First-principles data

Calculations on distrontium cuprate [Immm] (uniaxial [010] strain of -1.5%) with PBEsol+U yield a density of electronic states g(E) within roughly 0.2 eV on either side of the Fermi level of 0.121 states/eV per atom.
With DFT-PBEsol, we obtain for Ag3Cu3Sn2 [Pm] (-2% biaxial strain in the (100) plane) a density of electronic states g(E) within roughly 0.2 eV on either side of the Fermi level of 0.273 states/eV per atom, an energy relative to the unstrained structure of 5.672 meV/atom and an average in-plane stress (σxx + σyy)/2 (tensile > 0) of -2.995 GPa.
Calculations on RuVO4 [Cmmm] with DFT-PBE yield a density of electronic states g(E) within roughly 0.2 eV on either side of the Fermi level of 0.575 states/eV per atom.
With DFT (LDA), we obtain for Pt2Pd2GeSi3 [Pm] (at 15 GPa) a density of electronic states g(E) within roughly 0.2 eV on either side of the Fermi level of 0.234 states/eV per atom.
With rSCAN, we obtain for platinum ditelluride [P-3m1] a density of electronic states g(E) within roughly 0.2 eV on either side of the Fermi level of 0.395 states/eV per atom and an average band velocity magnitude at EF of 5.576 10⁵ m/s.
With DFT-PBEsol, we obtain for ThSbSe [P4/nmm] (on the lattice of ThSbTe) a density of electronic states g(E) within roughly 0.2 eV on either side of the Fermi level of 0.501 states/eV per atom, a GH of 28.25 GPa, an isotropic Young's modulus in the Voigt–Reuss–Hill (VRH) scheme of 71.79 GPa, an elastic stiffness c11 of 81.28 GPa, an elastic stiffness c12 of 45.24 GPa and an elastic stiffness c13 of 29.38 GPa.
Calculations on HfMoCN [P3m1] with DFT-PBEsol yield a density of electronic states g(E) within roughly 0.2 eV on either side of the Fermi level of 0.351 states/eV per atom and an average band velocity magnitude at EF of 3.612 10⁵ m/s.
With DFT-PBEsol, we obtain for Ti3MoN2 [Imm2] (+3% strain along [001], no Poisson relaxation) a density of electronic states g(E) within roughly 0.2 eV on either side of the Fermi level of 0.690 states/eV per atom, an energy relative to the unstrained structure of 8.853 meV/atom and a σ (uniaxial, tension positive) of 7.869 GPa.
Calculations on V2WGe6 [C222] with DFT-PBE yield a density of electronic states g(E) within roughly 0.2 eV on either side of the Fermi level of 0.512 states/eV per atom.
Calculations on aluminum antimonide [Pmmn] (under biaxial strain of -1.6% in the (100) plane) with WC yield a density of electronic states g(E) within roughly 0.2 eV on either side of the Fermi level of 0.484 states/eV per atom and an average band velocity magnitude at EF of 7.074 10⁵ m/s.
With DFT-PBE, we obtain for Ta4N5 [I4/m] (-1% biaxial strain in the (110) plane) a density of electronic states g(E) within roughly 0.2 eV on either side of the Fermi level of 0.166 states/eV per atom.
With r²SCAN+rVV10, we obtain for Ge2SbAuTe5 [P3m1] a density of electronic states g(E) within roughly 0.2 eV on either side of the Fermi level of 0.549 states/eV per atom.